According to r2SCAN on HSE06 geometries, an As-on-Ga antisite in gallium(III) arsenide (charge +1, spin 1/2, about Td symmetry, nucleus: As with 3 Ga at 2.47 to 2.48 Å and 1 As at 2.54 Å, with the most spin, mean of 4 alike) (remark: the isotropic part lacks core polarization; in a test radical the isotropic part was over 25% off the all-electron value) has an isotropic ⁷⁵As hyperfine coupling a of 148 MHz and an axial ⁷⁵As hyperfine coupling b (A∥ = a + 2b) of 55.5 MHz.
At the r2SCAN on HSE06 geometries level, substitutional As next to a vacancy in elemental silicon (charge 0, spin 1/2, about Cs symmetry, nucleus: As with 3 Si at 2.40 to 2.41 Å, part of the defect, 3.75 Å from the atom with the most spin) (remark: the isotropic part lacks core polarization; in a test radical the isotropic part was over 25% off the all-electron value) shows an isotropic ⁷⁵As hyperfine coupling a of 63.1 MHz and an axial ⁷⁵As hyperfine coupling b (A∥ = a + 2b) of 1.18 MHz.
According to r2SCAN on HSE06 geometries, substitutional As on the Si site next to substitutional B on the Si site in quartz (silicon dioxide) in P3$_2$21 (charge -1, spin 1/2, about C1 symmetry, nucleus: As with 4 O at 1.75 to 1.89 Å, part of the defect and with the most spin) (remark: this charge is never the stable one; the isotropic part lacks core polarization; in a test radical the isotropic part was over 25% off the all-electron value) has an isotropic ⁷⁵As hyperfine coupling a of 3561 MHz and an axial ⁷⁵As hyperfine coupling b (A∥ = a + 2b) of 76.4 MHz.